| Compound | Space group | System | Theory | Remark | Result |
|---|---|---|---|---|---|
| TiCoSn | No. 62 | (100) facet, film thickness 12.4 Å | HSE06 | - | density of states within about 0.2 eV of the Fermi energy 0.298 states/eV per atom |
| Ca5Ir3O12 | No. 189 | substitutional P on the O site (PO) (5-fold site), 1/24 substitution | PBEsol | doubtful: the average over energy may be far from the value at the Fermi level itself, and can even change the other way | density of states within about 0.4 eV of the Fermi energy 0.529 states/eV per atom |
| Ta3V2Re6Si | No. 65 | - | r2SCAN | - | calculated density 16.53 g/cm³; average nearest-neighbor distance ⟨dNN⟩ 2.657 Å; a-axis lattice constant 4.395 Å; lattice parameter b 13.19 Å; unit-cell parameter c 6.204 Å; average distance from V to its 8 nearest neighbors 2.667 Å |
| wurtzite ZnSe | P63mc | Sn substituting for Se, 1 in 18 | optB86b-vdW | doubtful | M_tot per cell 0.208 μ_B; maximum local spin moment 0.052 μ_B |
| LaCoPdSb2 | No. 129 | (110) facet, film thickness 4.5 Å | PBEsol | - | density of states within about 0.2 eV of the Fermi energy 0.751 states/eV per atom |
| Ni2Ge | No. 194 | substitutional Bi on the Ge site (BiGe), 1/12 substitution | HSE06 | - | density of states within about 0.4 eV of the Fermi energy 0.396 states/eV per atom |
| K3H2F | No. 71 | substitutional O on the F site (OF), 1/5 substitution | r2SCAN+rVV10 | - | M_tot per cell 1 μ_B; maximum local spin moment 0.925 μ_B |
| Cd4HgSSe4 | No. 44 | - | PBEsol | - | elastic-constant Debye temperature TD 178.2 K |
| V8W | I4/mmm | (100) surface, 8.9 Å film | r2SCAN | - | surface energy per unit area 2.7 J/m2 |
| Mg2CdZn5O8 | No. 6 | - | PBEsol | - | electron band mass 0.16 mₑ |
| Ga7AlP4As4 | No. 156 | substitutional Si on the As site (SiAs) (site 4 of 4), 1/12 substitution | r2SCAN | - | substitution energy 1.6 eV |
| MgHfPt2Sb2 | No. 122 | - | PET-OMAD-S (machine-learned potential) | - | heat of formation -0.8 eV per atom |